DFT results

When a (10-10) slab of HfCrP [P-62m] (11.4 Å slab) is calculated with PBEsol, the calculated band gap is 0.00 eV.
When HoOH [F-43m] is calculated with HSE06, the calculated band gap is 4.05 eV.
When a (010) slab of LaO2 [Amm2] (7.4 Å slab) is calculated with HISS, the calculated band gap is 3.57 eV.
We ran HSE06 on Al2AsSb [Fdd2] and found that its calculated band gap is 1.86 eV.
We ran r2SCAN+rVV10 on the (110) surface of HfRhNiSn [F-43m] (4.5 Å film) and found that its calculated band gap is 0.00 eV.
When a (101) slab of BeAg2I4 [I-42m] (16.7 Å slab) is calculated with PBEsol, the calculated band gap is 2.60 eV.
We ran HSE06 on a (001) slab of Zr6NbRh5 [Immm] (20.6 Å slab) and found that its calculated band gap is 0.00 eV.
We ran HSE06 on a (001) slab of CsBeF3 [P212121] (6.5 Å slab) and found that its calculated band gap is 8.08 eV.